Relaxed structures from a DFT study of O2 adsorbed on bare Ru(10-10)

They can include metastable forms and reference structures, such as a clean host or a free molecule. Learned potentials proposed many of the starting structures, and made any amorphous part.

A slab (O2Ru64), relaxed in r2SCAN+rVV10 with the first 32 atoms held:
66
Lattice="10.788 0 0 -5.394 8.5036 0 0 0 25" pbc="T T F"
Ru 0 1.063 5
Ru 2.697 1.063 5
Ru 5.394 1.063 5
Ru 8.091 1.063 5
Ru -2.697 5.315 5
Ru 0 5.315 5
Ru 2.697 5.315 5
Ru 5.394 5.315 5
Ru -1.349 3.189 5.779
Ru 1.349 3.189 5.779
Ru 4.045 3.189 5.779
Ru 6.743 3.189 5.779
Ru -4.045 7.441 5.779
Ru -1.349 7.441 5.779
Ru 1.349 7.441 5.779
Ru 4.045 7.441 5.779
Ru 1.349 1.063 7.336
Ru 4.045 1.063 7.336
Ru 6.743 1.063 7.336
Ru 9.44 1.063 7.336
Ru -1.349 5.315 7.336
Ru 1.349 5.315 7.336
Ru 4.045 5.315 7.336
Ru 6.743 5.315 7.336
Ru 0 3.189 8.114
Ru 2.697 3.189 8.114
Ru 5.394 3.189 8.114
Ru 8.091 3.189 8.114
Ru -2.697 7.441 8.114
Ru 0 7.441 8.114
Ru 2.697 7.441 8.114
Ru 5.394 7.441 8.114
Ru 0 1.071 9.697
Ru 2.698 1.071 9.697
Ru 5.394 1.071 9.697
Ru 8.092 1.071 9.697
Ru -2.696 5.307 9.697
Ru 0 5.307 9.697
Ru 2.698 5.307 9.697
Ru 5.394 5.307 9.697
Ru 1.349 3.189 10.425
Ru 6.743 3.189 10.426
Ru -1.348 3.189 10.453
Ru 4.046 3.189 10.453
Ru -4.045 7.441 10.474
Ru -1.348 7.441 10.467
Ru 1.349 7.441 10.474
Ru 4.046 7.441 10.467
Ru 1.349 1.127 12.013
Ru 4.046 1.056 11.986
Ru 6.743 1.127 12.013
Ru 9.44 1.055 11.986
Ru -1.348 5.323 11.985
Ru 1.349 5.251 12.013
Ru 4.046 5.322 11.986
Ru 6.744 5.251 12.013
Ru -2.703 7.442 12.651
Ru 0.007 7.441 12.651
Ru 2.691 7.44 12.651
Ru 5.401 7.441 12.652
Ru 0.056 3.189 12.851
Ru 2.639 3.189 12.851
Ru 5.454 3.189 12.851
Ru 8.036 3.189 12.851
O -1.348 3.189 14.118
O 4.046 3.188 14.114

A slab (O2Ru64), relaxed in r2SCAN+rVV10 with the first 32 atoms held:
66
Lattice="10.788 0 0 -5.394 8.5036 0 0 0 25" pbc="T T F"
Ru 0 1.063 5
Ru 2.697 1.063 5
Ru 5.394 1.063 5
Ru 8.091 1.063 5
Ru -2.697 5.315 5
Ru 0 5.315 5
Ru 2.697 5.315 5
Ru 5.394 5.315 5
Ru -1.349 3.189 5.779
Ru 1.349 3.189 5.779
Ru 4.045 3.189 5.779
Ru 6.743 3.189 5.779
Ru -4.045 7.441 5.779
Ru -1.349 7.441 5.779
Ru 1.349 7.441 5.779
Ru 4.045 7.441 5.779
Ru 1.349 1.063 7.336
Ru 4.045 1.063 7.336
Ru 6.743 1.063 7.336
Ru 9.44 1.063 7.336
Ru -1.349 5.315 7.336
Ru 1.349 5.315 7.336
Ru 4.045 5.315 7.336
Ru 6.743 5.315 7.336
Ru 0 3.189 8.114
Ru 2.697 3.189 8.114
Ru 5.394 3.189 8.114
Ru 8.091 3.189 8.114
Ru -2.697 7.441 8.114
Ru 0 7.441 8.114
Ru 2.697 7.441 8.114
Ru 5.394 7.441 8.114
Ru 0.003 1.069 9.696
Ru 2.697 1.063 9.707
Ru 5.391 1.057 9.696
Ru 8.091 1.063 9.684
Ru -2.701 5.31 9.708
Ru 0 5.315 9.696
Ru 2.701 5.32 9.709
Ru 5.394 5.315 9.719
Ru 6.738 3.173 10.44
Ru 4.049 7.457 10.44
Ru -1.354 3.194 10.463
Ru 1.351 3.182 10.47
Ru 4.043 3.205 10.491
Ru -4.043 7.424 10.491
Ru -1.351 7.447 10.47
Ru 1.354 7.436 10.463
Ru 6.737 1.039 11.994
Ru 1.36 1.05 12.015
Ru 4.034 1.076 12.015
Ru 9.444 1.086 11.994
Ru -1.315 5.33 12.012
Ru 1.314 5.299 12.012
Ru 4.023 5.331 12.019
Ru 6.765 5.298 12.019
Ru -0.014 3.168 12.683
Ru 2.672 3.201 12.695
Ru 5.401 3.159 12.737
Ru 8.079 3.163 12.73
Ru -2.672 7.428 12.695
Ru 0.015 7.46 12.683
Ru 2.709 7.466 12.731
Ru 5.387 7.471 12.737
O 6.722 4.265 13.752
O 4.064 6.366 13.753

A slab (O2Ru64), relaxed in rev-vdW-DF2 with the first 32 atoms held:
66
Lattice="10.8452 0 0 -5.4226 8.5487 0 0 0 25.1325" pbc="T T F"
Ru 0 1.069 5.027
Ru 2.711 1.069 5.027
Ru 5.423 1.069 5.027
Ru 8.134 1.069 5.027
Ru -2.711 5.343 5.027
Ru 0 5.343 5.027
Ru 2.711 5.343 5.027
Ru 5.423 5.343 5.027
Ru -1.356 3.206 5.81
Ru 1.356 3.206 5.81
Ru 4.066 3.206 5.81
Ru 6.779 3.206 5.81
Ru -4.066 7.48 5.81
Ru -1.356 7.48 5.81
Ru 1.356 7.48 5.81
Ru 4.066 7.48 5.81
Ru 1.356 1.069 7.375
Ru 4.066 1.069 7.375
Ru 6.779 1.069 7.375
Ru 9.49 1.069 7.375
Ru -1.356 5.343 7.375
Ru 1.356 5.343 7.375
Ru 4.066 5.343 7.375
Ru 6.779 5.343 7.375
Ru 0 3.206 8.157
Ru 2.711 3.206 8.157
Ru 5.423 3.206 8.157
Ru 8.134 3.206 8.157
Ru -2.711 7.48 8.157
Ru 0 7.48 8.157
Ru 2.711 7.48 8.157
Ru 5.423 7.48 8.157
Ru -0.003 1.062 9.742
Ru 2.714 1.062 9.742
Ru -2.708 5.349 9.742
Ru 5.42 5.349 9.741
Ru 5.42 1.062 9.75
Ru 8.137 1.062 9.75
Ru -0.004 5.351 9.75
Ru 2.714 5.351 9.75
Ru -1.356 3.206 10.523
Ru 1.355 3.21 10.512
Ru 4.067 3.206 10.523
Ru 6.778 3.202 10.512
Ru -4.066 7.48 10.506
Ru -1.358 7.48 10.534
Ru 1.355 7.48 10.534
Ru 4.069 7.48 10.534
Ru 1.356 1.091 12.016
Ru 6.778 5.32 12.015
Ru 4.073 1.043 12.072
Ru 9.484 1.043 12.072
Ru 6.779 1.071 12.08
Ru 1.356 5.341 12.08
Ru -1.35 5.368 12.072
Ru 4.061 5.368 12.072
Ru -0.004 3.186 12.736
Ru 2.715 3.186 12.736
Ru 5.419 3.226 12.736
Ru 8.138 3.226 12.736
Ru 0.03 7.48 12.778
Ru 2.681 7.48 12.778
Ru -2.752 7.48 12.873
Ru 5.463 7.48 12.873
O -4.067 6.755 14.408
O -4.066 8.199 14.41

A slab (O2Ru64), relaxed in vdW-DF2 with the first 32 atoms held:
66
Lattice="11.1785 0 0 -5.5893 8.8114 0 0 0 25.905" pbc="T T F"
Ru 0 1.101 5.181
Ru 2.795 1.101 5.181
Ru 5.589 1.101 5.181
Ru 8.384 1.101 5.181
Ru -2.795 5.507 5.181
Ru 0 5.507 5.181
Ru 2.795 5.507 5.181
Ru 5.589 5.507 5.181
Ru -1.398 3.304 5.988
Ru 1.398 3.304 5.988
Ru 4.191 3.304 5.988
Ru 6.987 3.304 5.988
Ru -4.191 7.71 5.988
Ru -1.398 7.71 5.988
Ru 1.398 7.71 5.988
Ru 4.191 7.71 5.988
Ru 1.398 1.101 7.602
Ru 4.191 1.101 7.602
Ru 6.987 1.101 7.602
Ru 9.782 1.101 7.602
Ru -1.398 5.507 7.602
Ru 1.398 5.507 7.602
Ru 4.191 5.507 7.602
Ru 6.987 5.507 7.602
Ru 0 3.304 8.408
Ru 2.795 3.304 8.408
Ru 5.589 3.304 8.408
Ru 8.384 3.304 8.408
Ru -2.795 7.71 8.408
Ru 0 7.71 8.408
Ru 2.795 7.71 8.408
Ru 5.589 7.71 8.408
Ru -0.003 1.095 10.042
Ru 2.797 1.095 10.042
Ru -2.792 5.514 10.043
Ru 5.586 5.514 10.042
Ru 5.585 1.093 10.052
Ru 8.388 1.093 10.052
Ru -0.005 5.516 10.052
Ru 2.798 5.516 10.052
Ru -1.397 3.304 10.845
Ru 1.397 3.31 10.832
Ru 4.192 3.304 10.845
Ru 6.986 3.299 10.832
Ru -4.191 7.71 10.82
Ru -1.402 7.71 10.86
Ru 1.397 7.71 10.856
Ru 4.196 7.71 10.86
Ru 1.398 1.129 12.385
Ru 6.986 5.48 12.385
Ru 4.2 1.071 12.451
Ru 6.987 1.104 12.461
Ru 9.774 1.071 12.451
Ru -1.39 5.537 12.451
Ru 1.398 5.505 12.461
Ru 4.184 5.537 12.451
Ru -0.006 3.283 13.126
Ru 2.801 3.283 13.126
Ru 5.584 3.326 13.126
Ru 8.389 3.326 13.126
Ru 0.03 7.71 13.172
Ru 2.764 7.71 13.172
Ru -2.819 7.71 13.282
Ru 5.613 7.71 13.282
O -4.192 6.966 14.846
O -4.191 8.453 14.845

A slab (O2Ru64), relaxed in RPBE with the first 32 atoms held:
66
Lattice="10.939 0 0 -5.4695 8.6226 0 0 0 25.35" pbc="T T F"
Ru 0 1.078 5.07
Ru 2.735 1.078 5.07
Ru 5.47 1.078 5.07
Ru 8.204 1.078 5.07
Ru -2.735 5.389 5.07
Ru 0 5.389 5.07
Ru 2.735 5.389 5.07
Ru 5.47 5.389 5.07
Ru -1.368 3.234 5.86
Ru 1.368 3.234 5.86
Ru 4.102 3.234 5.86
Ru 6.837 3.234 5.86
Ru -4.102 7.545 5.86
Ru -1.368 7.545 5.86
Ru 1.368 7.545 5.86
Ru 4.102 7.545 5.86
Ru 1.368 1.078 7.439
Ru 4.102 1.078 7.439
Ru 6.837 1.078 7.439
Ru 9.572 1.078 7.439
Ru -1.368 5.389 7.439
Ru 1.368 5.389 7.439
Ru 4.102 5.389 7.439
Ru 6.837 5.389 7.439
Ru 0 3.234 8.228
Ru 2.735 3.234 8.228
Ru 5.47 3.234 8.228
Ru 8.204 3.234 8.228
Ru -2.735 7.545 8.228
Ru 0 7.545 8.228
Ru 2.735 7.545 8.228
Ru 5.47 7.545 8.228
Ru -0.003 1.071 9.827
Ru 2.738 1.071 9.827
Ru 5.466 1.07 9.836
Ru 8.208 1.07 9.836
Ru -2.732 5.397 9.828
Ru -0.004 5.397 9.836
Ru 2.738 5.397 9.836
Ru 5.467 5.397 9.827
Ru -1.367 3.234 10.615
Ru 1.367 3.238 10.604
Ru 4.102 3.234 10.615
Ru 6.836 3.229 10.604
Ru -4.102 7.545 10.599
Ru -1.37 7.545 10.628
Ru 1.367 7.545 10.627
Ru 4.105 7.545 10.628
Ru 1.368 1.1 12.117
Ru 6.836 5.368 12.117
Ru 4.108 1.051 12.177
Ru 6.837 1.08 12.185
Ru 9.566 1.051 12.177
Ru -1.362 5.417 12.177
Ru 1.368 5.388 12.185
Ru 4.096 5.417 12.177
Ru -0.003 3.214 12.84
Ru 2.738 3.214 12.84
Ru 5.466 3.254 12.84
Ru 8.207 3.254 12.84
Ru 0.033 7.545 12.886
Ru 2.702 7.545 12.886
Ru -2.781 7.545 12.99
Ru 5.515 7.545 12.99
O -4.103 6.826 14.559
O -4.102 8.266 14.559

A slab (O2Ru64), relaxed in rev-vdW-DF2 with the first 32 atoms held:
66
Lattice="10.8452 0 0 -5.4226 8.5487 0 0 0 25.1325" pbc="T T F"
Ru 0 1.069 5.027
Ru 2.711 1.069 5.027
Ru 5.423 1.069 5.027
Ru 8.134 1.069 5.027
Ru -2.711 5.343 5.027
Ru 0 5.343 5.027
Ru 2.711 5.343 5.027
Ru 5.423 5.343 5.027
Ru -1.356 3.206 5.81
Ru 1.356 3.206 5.81
Ru 4.066 3.206 5.81
Ru 6.779 3.206 5.81
Ru -4.066 7.48 5.81
Ru -1.356 7.48 5.81
Ru 1.356 7.48 5.81
Ru 4.066 7.48 5.81
Ru 1.356 1.069 7.375
Ru 4.066 1.069 7.375
Ru 6.779 1.069 7.375
Ru 9.49 1.069 7.375
Ru -1.356 5.343 7.375
Ru 1.356 5.343 7.375
Ru 4.066 5.343 7.375
Ru 6.779 5.343 7.375
Ru 0 3.206 8.157
Ru 2.711 3.206 8.157
Ru 5.423 3.206 8.157
Ru 8.134 3.206 8.157
Ru -2.711 7.48 8.157
Ru 0 7.48 8.157
Ru 2.711 7.48 8.157
Ru 5.423 7.48 8.157
Ru 0.002 1.075 9.743
Ru 5.42 1.062 9.743
Ru 8.134 1.069 9.733
Ru 0 5.343 9.744
Ru 2.711 1.069 9.753
Ru -2.716 5.34 9.756
Ru 2.715 5.346 9.756
Ru 5.423 5.343 9.767
Ru -1.362 3.211 10.514
Ru 1.358 3.2 10.52
Ru 4.066 3.221 10.541
Ru 6.775 3.192 10.49
Ru -4.067 7.465 10.541
Ru -1.358 7.486 10.52
Ru 1.362 7.475 10.514
Ru 4.07 7.495 10.49
Ru 6.774 1.045 12.053
Ru 1.366 1.056 12.074
Ru 4.057 1.081 12.074
Ru 9.493 1.092 12.053
Ru 1.323 5.327 12.071
Ru 6.801 5.329 12.08
Ru -1.324 5.359 12.071
Ru 4.044 5.357 12.08
Ru -0.012 3.187 12.748
Ru 0.013 7.498 12.748
Ru 2.687 3.214 12.761
Ru 5.431 3.175 12.8
Ru 8.124 3.18 12.793
Ru -2.688 7.472 12.761
Ru 2.721 7.505 12.793
Ru 5.414 7.512 12.8
O 6.761 4.286 13.819
O 4.083 6.401 13.819

A slab (O2Ru64), relaxed in vdW-DF2 with the first 32 atoms held:
66
Lattice="11.1785 0 0 -5.5893 8.8114 0 0 0 25.905" pbc="T T F"
Ru 0 1.101 5.181
Ru 2.795 1.101 5.181
Ru 5.589 1.101 5.181
Ru 8.384 1.101 5.181
Ru -2.795 5.507 5.181
Ru 0 5.507 5.181
Ru 2.795 5.507 5.181
Ru 5.589 5.507 5.181
Ru -1.398 3.304 5.988
Ru 1.398 3.304 5.988
Ru 4.191 3.304 5.988
Ru 6.987 3.304 5.988
Ru -4.191 7.71 5.988
Ru -1.398 7.71 5.988
Ru 1.398 7.71 5.988
Ru 4.191 7.71 5.988
Ru 1.398 1.101 7.602
Ru 4.191 1.101 7.602
Ru 6.987 1.101 7.602
Ru 9.782 1.101 7.602
Ru -1.398 5.507 7.602
Ru 1.398 5.507 7.602
Ru 4.191 5.507 7.602
Ru 6.987 5.507 7.602
Ru 0 3.304 8.408
Ru 2.795 3.304 8.408
Ru 5.589 3.304 8.408
Ru 8.384 3.304 8.408
Ru -2.795 7.71 8.408
Ru 0 7.71 8.408
Ru 2.795 7.71 8.408
Ru 5.589 7.71 8.408
Ru 0.005 1.104 10.044
Ru 5.584 1.099 10.044
Ru 8.384 1.102 10.038
Ru 0 5.508 10.039
Ru 2.795 1.102 10.051
Ru -2.798 5.502 10.059
Ru 2.798 5.513 10.059
Ru 5.589 5.507 10.08
Ru -1.404 3.304 10.839
Ru 1.399 3.299 10.825
Ru 6.985 3.288 10.79
Ru -1.399 7.716 10.825
Ru 1.404 7.711 10.839
Ru 4.193 7.726 10.79
Ru 4.194 3.327 10.865
Ru -4.195 7.687 10.865
Ru 6.976 1.087 12.441
Ru 9.791 1.115 12.441
Ru 1.359 5.457 12.448
Ru -1.36 5.557 12.448
Ru 1.406 1.096 12.453
Ru 4.183 1.107 12.453
Ru 7.021 5.46 12.461
Ru 4.157 5.554 12.462
Ru -0.046 3.291 13.136
Ru 2.816 3.313 13.145
Ru -2.817 7.702 13.145
Ru 0.047 7.723 13.136
Ru 5.455 3.279 13.225
Ru 8.509 3.273 13.21
Ru 2.669 7.741 13.21
Ru 5.724 7.736 13.225
O 6.979 4.217 14.167
O 4.198 6.799 14.168

A slab (O2Ru64), relaxed in RPBE with the first 32 atoms held:
66
Lattice="10.939 0 0 -5.4695 8.6226 0 0 0 25.35" pbc="T T F"
Ru 0 1.078 5.07
Ru 2.735 1.078 5.07
Ru 5.47 1.078 5.07
Ru 8.204 1.078 5.07
Ru -2.735 5.389 5.07
Ru 0 5.389 5.07
Ru 2.735 5.389 5.07
Ru 5.47 5.389 5.07
Ru -1.368 3.234 5.86
Ru 1.368 3.234 5.86
Ru 4.102 3.234 5.86
Ru 6.837 3.234 5.86
Ru -4.102 7.545 5.86
Ru -1.368 7.545 5.86
Ru 1.368 7.545 5.86
Ru 4.102 7.545 5.86
Ru 1.368 1.078 7.439
Ru 4.102 1.078 7.439
Ru 6.837 1.078 7.439
Ru 9.572 1.078 7.439
Ru -1.368 5.389 7.439
Ru 1.368 5.389 7.439
Ru 4.102 5.389 7.439
Ru 6.837 5.389 7.439
Ru 0 3.234 8.228
Ru 2.735 3.234 8.228
Ru 5.47 3.234 8.228
Ru 8.204 3.234 8.228
Ru -2.735 7.545 8.228
Ru 0 7.545 8.228
Ru 2.735 7.545 8.228
Ru 5.47 7.545 8.228
Ru 0.003 1.083 9.828
Ru 2.735 1.078 9.84
Ru 5.466 1.072 9.828
Ru 8.204 1.078 9.816
Ru -2.74 5.385 9.842
Ru 0 5.389 9.83
Ru 2.739 5.393 9.843
Ru 5.469 5.389 9.855
Ru -1.373 3.238 10.605
Ru 1.37 3.226 10.614
Ru 6.833 3.218 10.583
Ru 4.101 3.252 10.636
Ru -4.101 7.527 10.636
Ru 1.373 7.54 10.605
Ru -1.37 7.552 10.614
Ru 4.105 7.56 10.583
Ru 1.377 1.061 12.179
Ru 4.092 1.094 12.179
Ru 6.832 1.051 12.156
Ru 9.576 1.104 12.156
Ru -1.333 5.404 12.174
Ru 1.332 5.374 12.174
Ru 4.076 5.407 12.191
Ru 6.862 5.372 12.191
Ru -0.008 3.213 12.853
Ru 2.704 3.242 12.867
Ru 5.489 3.2 12.908
Ru 8.185 3.204 12.9
Ru -2.704 7.536 12.867
Ru 0.009 7.564 12.854
Ru 2.753 7.574 12.901
Ru 5.45 7.579 12.908
O 6.823 4.315 13.947
O 4.114 6.465 13.948
